Simulation summary

CaBe₂As₂ in P3̄m1, No. 164 by r²SCANh → mean atomic volume 17.6 Å3/atom
Zr2CO in P63/mmc, (0001) surface by RPBE → DFT-RPBE adsorption energy E_ads of H -0.88 eV
Pt8Sn in I4/mmm by r²SCAN → mean atomic volume 15.7 Å3/atom
Rh₂TaIn in I4/mmm, No. 139 by r²SCAN → rigidity modulus 78 GPa, Young modulus 211 GPa
Th₂PO₂ in P3̄m1, No. 164 by PBEsol → bulk modulus B 154 GPa
Co₃Ni₂BeGe₃ in P6₃/mmc, No. 194 by r²SCAN → mean atomic volume 11.4 Å3/atom
W₂ReRh₃ in Pmma, No. 51 by r²SCAN → √⟨v_F²⟩ 5.62 10⁵ m/s
Cs₂AsP₂ in Fmmm, No. 69 by r²SCAN+rVV10 → mean atomic volume 36.2 Å3/atom